Simulation summary

PET-OMAD-S (machine-learned potential) predicts that wurtzite InAs in No. 186 (-1% uniaxial strain along [1-100]) has a strain energy per atom of 0.590 meV per atom and a uniaxial tensile stress (negative in compression) of -0.656 GPa.
MACE-MPA-0 (machine-learned potential) predicts that Sn3Ge4Si3 in Cm (-2% biaxial strain in the (001) plane) has a strain energy per atom of 5.578 meV per atom and a mean in-plane stress (negative in compression) of -1.776 GPa.